Simulation summary

## C (Fd-3m), Se on C's site, charge -1, spin 1/2, about Cs symmetry, nucleus: C with 4 C at 1.51 to 1.55 Å, 3.78 Å from the atom with the most spin, mean of 2 alike
DD-PBE0 on HSE06 geometries results
remark: this charge is never the stable one; probably depends on the cell's size
carbon-13 contact hyperfine coupling: 26.0 MHz
axial component b of the carbon-13 hyperfine tensor (A∥ = a + 2b): 1.00 MHz
∫(ρ↑ − ρ↓) dV over the atom's Voronoi cell: 0.012 electrons

## protonolysis channel of the gas-phase ScCl3 + CH3C(O)OH reaction leading to Sc(CH3C(O)O)Cl2 + HCl
transition-state theory with Eckart tunneling on PW6B95-D3(BJ)//ωB97X-D3(BJ) results
remark: the same calculation in ωB97M-V missed its lab check on rates; in ωB97M-V at 300 °C it's limited by collisions, so only an upper bound; overstated, as the saddle lies below the reactants
log10 of the bimolecular rate constant in cm³/(molecule·s) at 100 °C (high-pressure limit): -9.5
log10 of the bimolecular rate constant in cm³/(molecule·s) at 200 °C (high-pressure limit): -9.4
log10 of the bimolecular rate constant in cm³/(molecule·s) at 300 °C (high-pressure limit): -9.4
log10 of the bimolecular rate constant in cm³/(molecule·s) at 400 °C (high-pressure limit): -9.5

## β-Si3N4(10-10) with 4.5 NH2 and 4.5 NH per nm², band of the Si-N stretch of NH2 bonded to Si (mixed with the motion of the slab's own bonds; 6 modes per cell) at the reacting site before the step N-H* + HfCl4 → N-HfCl3* + HCl, 1.3 nm² cell
DFT (PBEsol) results
avg. bond length (stretching bonds): 1.738 Å

## short-circuited Mo(110)/ZrO2(001)/Mo(110) capacitor with a polar Pca2_1 film, 8 cation planes thick, bcc Mo strained to fit the film, abrupt single-domain model, polarization counted from cubic fluorite, polarized from bottom to top, with one O moved from the film's outermost layer into the electrode at the bottom interface, one per 80 Å², neutral cell
LDA on r²SCAN+rVV10 geometries results
remark: the same calculation in r2SCAN+rVV10 missed its lab check
film-to-electrode O transfer energy ΔE: 2.82 eV

## a-In-Ga-O (cation ratio In:Ga = 1:5), O atom (neighbours Ga at 1.93 Å (which has 5 O), Ga at 1.96 Å (4 O), In at 2.10 Å (6 O), In at 2.28 Å (6 O); 3.58 Å from the defect) at an O vacancy (charge +2; the missing O was bonded to 3 Ga; nearest metals Ga at 1.6 Å, Ga at 2.4 Å, Ga at 3.1 Å, In at 3.3 Å and Ga at 3.6 Å), spectrum broadened by 1 eV, photon energies calibrated using the experimental ZnO peak
r²SCAN with a full core hole results
remark: not checked against measurements; a learned potential made the glass; includes a lasting rearrangement of the glass
O K-edge σ_abs at peak 1 of 4: 1.25 Mb
O K-edge XANES peak height (absolute cross section, 2nd of 4 peaks): 0.81 Mb
O K-edge NEXAFS cross section at the 3rd of 4 maxima: 0.69 Mb
σ_abs at the 4th of 4 O K-edge maxima: 0.44 Mb

## [1-100] symmetric tilt grain boundary with (11-21) boundary plane in hcp Ti, loading along the GB normal at 0 K, no Poisson relaxation, 36-site bicrystal cell, narrowest dimension 5.1 Å, GB separation 13 Å, cutoff 450 eV, strain from clean bicrystal length L_0, σ > 0 in tension
r2SCAN meta-GGA results
remark: a lower structure of the boundary may exist; the cell's two boundaries interact
normal stress σ_n (ε = 0%): 0.0 GPa
normal stress σ_n (ε = 3%): 4.7 GPa
normal stress σ_n (ε = 6%): 8.5 GPa
normal stress σ_n (ε = 9%): 11.6 GPa
normal stress σ_n (ε = 12%): 14.0 GPa
normal stress σ_n (ε = 15%): 15.7 GPa

## BH3* → BH2* + H* on Rh(111) already carrying 11.9 × 10¹⁴ F adatoms/cm², supercell area of 1.01 nm²
r²SCAN+rVV10//rev-vdW-DF2 results
remark: the same calculation in rev-vdW-DF2 missed its lab check on clean surfaces' barriers; the slab's lower magnetic state isn't used
activation barrier relative to the adsorbed reactant: 0.40 eV
activation energy of the reverse reaction from the separately adsorbed products: 0.17 eV
change in transition-state energy from the clean surface, with both energies relative to the gas: 1.91 eV

## AlN(10-10) (clean surface), Cl atom (bonded to Si, and to Al of the surface) of intact adsorbed SiHCl3, surface coverage 1.08 nm⁻²
PBEsol ΔSCF on r²SCAN+rVV10 geometries results
remark: not checked against measurements; partly dissociated, with a bond stretched by over 18%; at best metastable, as a reacted form is lower
E_B(Cl 2p3/2) − E_B(Cl 2p3/2, Cl bonded to Si in SiHCl3 gas): -2.32 eV

## a-InGaZnO (In:Ga:Zn = 3:1:2), Ga atom (neighbours O at 1.87, 1.92, 1.96 and 2.02 Å; H at 1.73 Å; nearest metal In at 3.03 Å; 1.73 Å from the defect) at interstitial H (charge -1; as H on metal; nearest metals Ga at 1.7 Å, In at 1.9 Å, In at 2.3 Å, Zn at 3.2 Å and Ga at 3.5 Å)
LAK on r²SCAN geometries results
remark: such values missed their lab check; a learned potential made the glass; usually not the lowest form at this charge
⁷¹Ga NMR quadrupolar coupling parameter C_Q: 12.2 MHz
EFG asymmetry parameter η: 0.76

## the reaction SiN(CH3)2* → N(CH3)2* + Si* on Ru/Si-terminated CsCl-type RuSi(110) precovered with 6.2 C per nm², 0.97 nm² cell
harmonic transition-state theory on rev-vdW-DF2 results
remark: this method missed its lab check on clean surfaces' barriers; the surface itself rearranges; the saddle has no imaginary mode on a rigid slab; the layer rearranges into a higher form than its reference, and a lower one may exist; may include a further rebuilding of the surface; the barrier may be too low, as DFT didn't follow the whole path; the saddle is mainly another motion than the bond's breaking
log10 of the site-normalized backward rate constant in s⁻¹ at unit coverages, 300 °C: -1.2

## gas-phase abstraction from Ti(CH3)Cl3 by CH3 to form Ti(CH2)Cl3 and CH4
PW6B95-D3(BJ)//ωB97X-D3(BJ) results
remark: the same calculation in ωB97M-V missed its lab check on transition metals' reaction enthalpies
enthalpy change from reactants to products at 298 K: -27.3 kJ mol⁻¹

## polar orthorhombic ZrO2 (space group Pca2_1) with 6.25% of the cations replaced by Al and 3.12% by W, σ = 0, one Zr29Al2WO64 SQS supercell, coherent polarization reversal with polar/spacer layer exchange
HSE06 on r²SCAN+rVV10 geometries results
calculated band gap (at the transition state): 4.1 eV